Simulation summary

According to r2SCAN, K on Ni's site in amorphous Ni50Ta50 (mean over sites) (remark: not checked against measurements; a learned potential made the glass; only 2 sites gave a value) has a substitution energy with bulk K and bulk Ni as reference states of 6.40 eV.
According to rev-vdW-DF2 on r2SCAN+rVV10 geometries, one H2 molecule in non-crystalline ZrSiO4 (at one cell's bottleneck, in a ring of 3 Zr, 2 Si and 5 O atoms, centred 1.6 Å from the nearest atom of the undisturbed glass, closest contact H to O 1.98 Å) (remark: not checked against measurements; a learned potential made the glass; bonds of the glass change) has a permeation activation energy EP (maximum along the most favorable pathway through the glass, measured from the free gas) of 1.02 eV and an Ea for diffusion (highest transition state on the easiest route through the glass vs. the most stable site) of 1.15 eV.